[r²SCAN+SOC] ZrNb2Al (space group P4/mmm), Sn substituting for Al, 1 in 8: density of states within about 0.4 eV of the Fermi level = 0.873 states/eV per atom
[HSE06] La6CuSe5 (space group C2/m): density of states within about 0.4 eV of the Fermi level = 0.472 states/eV per atom
[vdW-DF-cx] tetragonal Al2Zn4Ca (space group I4/mmm): density of states within about 0.4 eV of the Fermi level = 0.397 states/eV per atom
[BEEF-vdW] Ca2ScPd3As4 (space group P-4m2), Lu substituting for Sc, 1 in 4: density of states within about 0.4 eV of the Fermi level = 0.373 states/eV per atom